[PBE0-D3(BJ)/SMD//B3LYP-D4 with no outer waters and a literature proton hydration energy] the aqueous equilibrium [La(H2O)9]³⁺ ⇌ [La(OH)(H2O)7]²⁺ + H2O + H⁺ (remark: the same calculation in ωB97M-V/SMD missed its lab check; the method's mean absolute error on like measurements is 4.1 log units): −log K_a at 25 °C = 11.7
[PBE0-D3(BJ)/SMD//B3LYP-D4 with no outer waters and a literature proton hydration energy] ionization equilibrium [Si(C2H4NO2)2(OH)2] + H2O ⇌ H⁺ + [Si(C2H4NO2)2(OH)3]⁻ in water, ligand, in any protonation state: glycinate (remark: the same calculation in ωB97M-V/SMD missed its lab check; the method's mean absolute error on like measurements is 4.1 log units): −log K_a at 25 °C = 15.3
[ωB97M-V/SMD//B3LYP-D4 with 12 explicit outer waters plus a DLPNO-CCSD(T) correction found without them] the aqueous equilibrium [YCl2(H2O)6]⁺ ⇌ [YCl2(OH)(H2O)4] + H2O + H⁺ (remark: the same calculation in ωB97M-V/SMD missed its lab check; the method's mean absolute error on like measurements is 1.9 log units; a species may have a lower form): −log K_a at 25 °C = 8.5
[PBE0-D3(BJ)/SMD//B3LYP-D4 with 12 explicit outer waters] aqueous acid–base equilibrium [Pd(OH)4(H2O)2] ⇌ H⁺ + [Pd(OH)5(H2O)]⁻ (remark: the same calculation in ωB97M-V/SMD missed its lab check; the method's mean absolute error on like measurements is 2.2 log units): −log K_a at 25 °C = 4.3
[ωB97M-V/SMD//B3LYP-D4 with no outer waters and a literature proton hydration energy] the aqueous equilibrium [Ge(H2O)4]²⁺ ⇌ [Ge(OH)(H2O)3]⁺ + H⁺ (remark: this method missed its lab check; the method's mean absolute error on like measurements is 4.1 log units): −log K_a at 25 °C = -9.5, standard Gibbs energy of reaction (Δ_rG°) at 25 °C = -54.1 kJ/mol
[PBE0-D3(BJ)/SMD//B3LYP-D4 with 12 explicit outer waters] aqueous deprotonation step [TeOF2(OH)3]⁻ → [TeO2F2(OH)2]²⁻ + H⁺ (remark: the same calculation in ωB97M-V/SMD missed its lab check; the method's mean absolute error on like measurements is 2.2 log units): −log K_a at 25 °C = 4.0
[ωB97M-V/SMD//B3LYP-D4 with no outer waters and a literature proton hydration energy] reaction [Ti(OH)2(H2O)4]⁺(aq) ⇌ [Ti(OH)3(H2O)3](aq) + H⁺(aq) (remark: this method missed its lab check; the method's mean absolute error on like measurements is 4.1 log units): −log K_a at 25 °C = 7.2, standard Gibbs energy of reaction (Δ_rG°) at 25 °C = 41.2 kJ/mol
[r2SCAN-D4/SMD//B3LYP-D4 with 12 explicit outer waters] proton dissociation step [Ru(C2H3N3)(H2O)5]^3+ <=> [Ru(C2H3N3)(OH)(H2O)4]^2+ + H^+ in water, ligand, in any protonation state: 1,2,4-triazole (remark: the same calculation in ωB97M-V/SMD missed its lab check; the method's mean absolute error on like measurements is 2.6 log units): −log K_a at 25 °C = -4.3
[LC-ωPBE-D3(BJ)/SMD//B3LYP-D4 with no outer waters and a literature proton hydration energy] aqueous acid–base equilibrium [Cu(C5H7O2)(H2O)] ⇌ H⁺ + [Cu(C5H7O2)(OH)]⁻, ligand, in any protonation state: acetylacetonate (remark: the same calculation in ωB97M-V/SMD missed its lab check; the method's mean absolute error on like measurements is 4.1 log units): −log K_a at 25 °C = 13.8
[r2SCAN-D4/SMD//B3LYP-D4 with 12 explicit outer waters] aqueous acid–base equilibrium [NbO(C2H4NO2)(OH)2(H2O)] ⇌ H⁺ + [NbO(C2H4NO2)(OH)3]⁻, ligand, in any protonation state: glycinate (remark: the same calculation in ωB97M-V/SMD missed its lab check; the method's mean absolute error on like measurements is 2.6 log units): −log K_a at 25 °C = 2.9
[r2SCAN-D4/SMD//B3LYP-D4 with 12 explicit outer waters] the aqueous equilibrium [Mn(HO2)(H2O)5]⁺ ⇌ [Mn(HO2)(OH)(H2O)4] + H⁺, ligand, in any protonation state: peroxide (remark: the same calculation in ωB97M-V/SMD missed its lab check; the method's mean absolute error on like measurements is 2.6 log units): −log K_a at 25 °C = 6.4
[r2SCAN-D4/SMD//B3LYP-D4 with no outer waters and a literature proton hydration energy] reaction [Cr(H2O)6]²⁺ ⇌ [Cr(OH)(H2O)4]⁺ + H2O + H⁺ in aqueous solution (remark: the same calculation in ωB97M-V/SMD missed its lab check; the method's mean absolute error on like measurements is 4.0 log units): −log K_a at 25 °C = 4.6
[PBE0-D3(BJ)/SMD//B3LYP-D4 with no outer waters and a literature proton hydration energy] loss of H⁺ from [Ni(C6H5N3)(H2O)5]²⁺ to form [Ni(C6H4N3)(H2O)5]⁺ in aqueous solution, ligand, in any protonation state: benzotriazole (remark: the same calculation in ωB97M-V/SMD missed its lab check; the method's mean absolute error on like measurements is 4.1 log units): −log K_a at 25 °C = 7.2
[LC-ωPBE-D3(BJ)/SMD//B3LYP-D4 with no outer waters and a literature proton hydration energy] aqueous acid–base equilibrium [Si(OH)4] ⇌ H⁺ + [SiO(OH)3]⁻ (remark: the same calculation in ωB97M-V/SMD missed its lab check; the method's mean absolute error on like measurements is 4.1 log units): −log K_a at 25 °C = 14.9
[LC-ωPBE-D3(BJ)/SMD//B3LYP-D4 with no outer waters and a literature proton hydration energy] reaction [Fe(OH)2(H2O)4]⁺(aq) ⇌ [Fe(OH)3(H2O)3](aq) + H⁺(aq) (remark: the same calculation in ωB97M-V/SMD missed its lab check; the method's mean absolute error on like measurements is 4.1 log units): −log K_a at 25 °C = 7.8
[ωB97M-V/SMD//B3LYP-D4 with no outer waters and a literature proton hydration energy] dissociation of aqueous [Ge(H2PO4)(OH)3(H2O)] into [Ge(HPO4)(OH)3]⁻, H⁺ and H2O, ligand, in any protonation state: phosphate (remark: this method missed its lab check; the method's mean absolute error on like measurements is 4.1 log units): −log K_a at 25 °C = -2.2, standard Gibbs energy of reaction (Δ_rG°) at 25 °C = -12.6 kJ/mol